{"compound": "hexagonal Be1 Si1 Ti1", "space_group": "No. 194", "system": "(10-12)-oriented surface", "method": "r2SCAN", "surface energy [J/m²]": 2.18}
{"compound": "tetragonal Cd15 Ge8 P32 Pd1 Si8", "space_group": "No. 81", "system": "(101)-oriented surface", "method": "r2SCAN", "surface energy [J/m²]": 0.77}
{"compound": "tetragonal Ba2 Fe1 O6 Ta1", "space_group": "No. 123", "system": "(100)-oriented surface", "method": "r2SCAN+U", "surface energy [J/m²]": 1.15}
{"compound": "CaLuAlO4", "space_group": "Pnma", "system": "(100) surface", "method": "r2SCAN", "surface energy [J/m²]": 0.95}
{"compound": "tetragonal I1 P1 S2 Zn4", "space_group": "No. 82", "system": "(100)-oriented surface", "method": "r2SCAN", "surface energy [J/m²]": 0.75}
{"compound": "Hf3Co2CuInSb2", "space_group": "Imm2", "system": "(121) surface, no spin", "method": "r2SCAN", "remark": "may be polar", "surface energy [J/m²]": 2.00}
{"compound": "monoclinic La2 Ni1 O6 Pt1", "space_group": "No. 14", "system": "(011)-oriented surface", "method": "r2SCAN", "remark": "may be polar", "surface energy [J/m²]": 1.72}
{"compound": "trigonal B1 In1 N1 Nb1 O3", "space_group": "No. 143", "system": "(0001)-oriented surface", "method": "r2SCAN", "surface energy [J/m²]": 0.02}
{"compound": "Al2GeSe4", "space_group": "R-3m", "system": "(0001) surface", "method": "r2SCAN+rVV10", "surface energy [J/m²]": 0.12}
{"compound": "monoclinic Be1 Ge1 O4 Sr1", "space_group": "No. 9", "system": "(11-1)-oriented surface", "method": "r2SCAN", "surface energy [J/m²]": 1.28}
{"compound": "defect chalcopyrite CdAl2Se4", "space_group": "I-4", "system": "(102) surface", "method": "r2SCAN+rVV10", "surface energy [J/m²]": 0.71}
{"compound": "orthorhombic Ag2 S1", "space_group": "No. 63", "system": "(102)-oriented surface", "method": "r2SCAN", "surface energy [J/m²]": 0.30}
{"compound": "HfTiPd6", "space_group": "P63/mmc", "system": "(10-10) surface", "method": "r2SCAN", "surface energy [J/m²]": 1.94}
{"compound": "Zn6As3Br2Cl", "space_group": "Pbam", "system": "(010) surface", "method": "r2SCAN+rVV10", "surface energy [J/m²]": 0.25}
{"compound": "orthorhombic Co2Si", "system": "(013)-oriented surface", "method": "r2SCAN", "surface energy [J/m²]": 2.08}
{"compound": "BeWN2", "space_group": "R3m", "system": "(10-14) surface", "method": "r2SCAN", "remark": "may be polar", "surface energy [J/m²]": 2.87}
{"compound": "orthorhombic Bi1 Pb1 Rh1", "space_group": "No. 69", "system": "(131)-oriented surface", "method": "r2SCAN", "surface energy [J/m²]": 0.43}
{"compound": "orthorhombic ordered Ta1.5Nb0.5Si", "space_group": "No. 65", "system": "(110)-oriented surface", "method": "r2SCAN", "surface energy [J/m²]": 2.61}
{"compound": "Ba2InPaO6", "space_group": "R-3", "system": "(01-15) surface", "method": "r2SCAN", "surface energy [J/m²]": 1.17}
{"compound": "ScPdSi", "space_group": "Pnma", "system": "(100) surface", "method": "r2SCAN", "surface energy [J/m²]": 1.73}
{"compound": "monoclinic As1 Be1 P1 Sn1", "space_group": "No. 9", "system": "(31-1)-oriented surface", "method": "r2SCAN", "surface energy [J/m²]": 0.93}
{"compound": "cubic Ba1 Bi1 O6 Rb1 Te1", "space_group": "No. 216", "system": "(110)-oriented surface", "method": "r2SCAN+rVV10", "surface energy [J/m²]": 0.99}
{"compound": "Ba3SrIn4O10", "space_group": "P42/mmc", "system": "(102) surface", "method": "r2SCAN", "surface energy [J/m²]": 0.89}
{"compound": "Zr2O3", "space_group": "P-4m2", "system": "(111) surface", "method": "r2SCAN", "surface energy [J/m²]": 1.85}